RPBE//rev-vdW-DF2 gives the reaction Mo(PhEt)2* + O* → Mo(cyclo[C(CHCH3)CHCHCHCHCH])(PhEt)* + OH* on Mo(110) precovered with 9.1 O per nm² (1.75 nm² cell, PhEt: ethylbenzene) (remark: includes a transfer of charge that depends on the cell, and is probably overstated) an ETS − EIS, with the reactants adsorbed separately as the initial state of 3.51 eV.
optB88-vdW//rev-vdW-DF2 gives the reaction Pt(acac)* + H* → Pt* + Hacac* on Pt(111) (Hacac: acetylacetone (enol), acac: acetylacetonate) (remark: the same calculation in rev-vdW-DF2 missed its lab check; the saddle is only one stage's, and another may be higher; DFT didn't follow the whole path) an ETS − EIS, with the reactants adsorbed separately as the initial state of 0.64 eV.
rev-vdW-DF2 predicts that the reaction Ir(acac)3* + O* → Ir(acac)2* + CH3C(O)2CHC(CH3)O* on Ir(211) (acac: acetylacetonate) (remark: this method missed its lab check; the path may rise further; only an estimate, as no saddle converged; further bonds break past the saddle) has an ETS − EIS, with the reactants adsorbed separately as the initial state of 2.28 eV.
RPBE//rev-vdW-DF2 gives the reaction Ni(EtCp)* + O* → Ni(cyclo[C(CHCH3)CHCHCHCH])* + OH* on Ni(111) (remark: the barrier may be too low, as DFT didn't follow the whole path; the top lies below the separated reactants or products) an ETS − EIS, with the reactants adsorbed separately as the initial state of 0.94 eV.
r²SCAN+rVV10//rev-vdW-DF2 predicts that the surface reaction Al(CH3)2Cl2* + Rh(CO)2* ⟶ Rh(CH3)(CO)2* + Al(CH3)Cl2* on the Al/Rh-terminated RhAl(110) slab (remark: the same calculation in rev-vdW-DF2 missed its lab check; the saddle is only one stage's, and another may be higher; DFT didn't follow the whole path; the saddle is mainly another motion than the bond's breaking) has an ETS − EIS, with the reactants adsorbed separately as the initial state of 0.77 eV.
RPBE//rev-vdW-DF2 predicts that the reaction Co(iPr-amd)2* + O* → Co(iPr-amd)* + CH3CH(CH3)NC(CH3)(O)NCH(CH3)CH3* on Co(0001) (iPr-amd: N,N'-diisopropylacetamidinate) (remark: the barrier may be far too high, as the path may not begin at the reactant's lowest pose; only an estimate, as no saddle converged) has an ETS − EIS, with the reactants adsorbed separately as the initial state of 4.01 eV.
optB88-vdW//rev-vdW-DF2 gives the reaction AlH(CH3)2* + RuCl2(CO)3* → AlH(CH3)2Cl* + RuCl(CO)3* on the Al-terminated RuAl(100) surface (remark: the same calculation in rev-vdW-DF2 missed its lab check; close to its periodic image, so may depend on the cell's size; only an estimate, as no saddle converged) an ETS − EIS, with the reactants adsorbed separately as the initial state of 0.17 eV.
optB88-vdW//rev-vdW-DF2 predicts that the reaction H2O* + Cl* → HCl* + OH* on Mo/N-terminated β-Mo2N(001) (remark: the same calculation in rev-vdW-DF2 missed its lab check; a lower minimum lies just before the saddle; the top lies below the separated reactants or products) has an ETS − EIS, with the reactants adsorbed separately as the initial state of 1.30 eV.
r²SCAN+rVV10//rev-vdW-DF2 predicts that the reaction Ta(N(CH3)2)3N* + H* → Ta(N(CH3)2)2N* + HN(CH3)2* on N-terminated ε-TaN(10-11) (remark: the same calculation in rev-vdW-DF2 missed its lab check; a lower path, on which other bonds change too, may exist) has an ETS − EIS, with the reactants adsorbed separately as the initial state of 2.34 eV.
r²SCAN+rVV10//rev-vdW-DF2 gives the surface reaction SiCH3* + H* → CH4* + Si* on the Ru(0001) surface (remark: the same calculation in rev-vdW-DF2 missed its lab check; only an estimate, as no saddle converged) an ETS − EIS, with the reactants adsorbed separately as the initial state of 2.36 eV.
optB88-vdW//rev-vdW-DF2 predicts that the reaction Ti(N(CH3)2)2Cl2* + Si* → Ti(N(CH3)2)2Cl* + SiCl* on Si-terminated C54-TiSi2(111) (remark: the same calculation in rev-vdW-DF2 missed its lab check; the surface itself rearranges; the barrier may be too low, as DFT didn't follow the whole path) has an ETS − EIS, with the reactants adsorbed separately as the initial state of 0.82 eV.
RPBE//rev-vdW-DF2 predicts that the step from IrCl* + H* to Ir* + HCl* on the IrSi(011) slab terminated by silicon (axes chosen so that c > a > b) (remark: only an estimate, as no saddle converged) has an ETS − EIS, with the reactants adsorbed separately as the initial state of 1.59 eV.
r²SCAN+rVV10//rev-vdW-DF2 gives the step in which adsorbed Hf(NH2)Cl3 and adsorbed H react to give adsorbed Hf(NH2)Cl2 and adsorbed HCl on Hf/N-terminated HfN(100) (remark: the same calculation in rev-vdW-DF2 missed its lab check; the program warned about an electronic state; freeing the products takes more than this barrier; a much lower path may exist; probably too high; only an estimate, as no saddle converged; a reactant or product has no intact minimum) an ETS − EIS, with the reactants adsorbed separately as the initial state of 3.34 eV.
rev-vdW-DF2 predicts that cyclo[CCHCHCHCHCH]_ad + O_ad → cyclo[CCCHCHCHCH]_ad + OH_ad on the (211) surface of Rh (remark: this method missed its lab check) has an ETS − EIS, with the reactants adsorbed separately as the initial state of 1.25 eV.
r²SCAN+rVV10//rev-vdW-DF2 predicts that the reaction CoH(PF3)4* + H* → Co(PF3)4* + H2* on Si-terminated CoSi2(111) (remark: the same calculation in rev-vdW-DF2 missed its lab check; probably too high; only an estimate, as no saddle converged) has an ETS − EIS, with the reactants adsorbed separately as the initial state of 1.87 eV.
r²SCAN+rVV10//rev-vdW-DF2 gives the reaction W(Cp)* + O* → W(cyclo[CCHCHCHCH])* + OH* on W(110) (remark: the same calculation in rev-vdW-DF2 missed its lab check) an ETS − EIS, with the reactants adsorbed separately as the initial state of 1.55 eV.
RPBE//rev-vdW-DF2 gives the TaBr5* + Si* -> TaBr4* + SiBr* step on the Si-terminated TaSi2(10-12) slab (remark: the barrier may be far too high, as the path may not begin at the reactant's lowest pose) an ETS − EIS, with the reactants adsorbed separately as the initial state of 1.38 eV.
rev-vdW-DF2 predicts that the elementary step AlH3Br* + TiBr3* → TiHBr3* + AlH2Br* on the Al-terminated (110) surface of γ-TiAl (remark: this method missed its lab check; a bond is so stretched that an adsorbate may be little more than its pieces; further bonds break past the saddle) has an ETS − EIS, with the reactants adsorbed separately as the initial state of 0.12 eV.
RPBE//rev-vdW-DF2 predicts that the surface reaction ScI3* + AlCl2* ⟶ AlCl2I* + ScI2* on the Al/Sc-terminated Al3Sc(111) slab (remark: the barrier may be too low, as DFT didn't follow the whole path; a lower minimum lies just before the saddle; the top lies below the separated reactants or products) has an ETS − EIS, with the reactants adsorbed separately as the initial state of 0.66 eV.
optB88-vdW//rev-vdW-DF2 gives CHCHCHO* + O* → CHCHCO* + OH* on Cu(111) (remark: the same calculation in rev-vdW-DF2 missed its lab check) an ETS − EIS, with the reactants adsorbed separately as the initial state of 1.28 eV.
rev-vdW-DF2 gives the reaction Ta(CH3)Cl4* + H* → TaCl4* + CH4* on Al-terminated Al3Ta(110) (remark: this method missed its lab check; a lower minimum lies just before the saddle) an ETS − EIS, with the reactants adsorbed separately as the initial state of 0.42 eV.
optB88-vdW//rev-vdW-DF2 predicts that the reaction Nb(CH3)3Cl2* + H* → Nb(CH3)3Cl* + HCl* on Si-terminated NbSi2(10-12) (remark: the same calculation in rev-vdW-DF2 missed its lab check; a lower path, on which other bonds change too, may exist) has an ETS − EIS, with the reactants adsorbed separately as the initial state of 1.82 eV.
optB88-vdW//rev-vdW-DF2 predicts that the reaction AlH(CH3)2Br* + TiBr3* → Ti(CH3)Br3* + AlH(CH3)Br* on the Al-terminated Al3Ti(110) surface (remark: the same calculation in rev-vdW-DF2 missed its lab check; the program warned about an electronic state) has an ETS − EIS, with the reactants adsorbed separately as the initial state of 0.41 eV.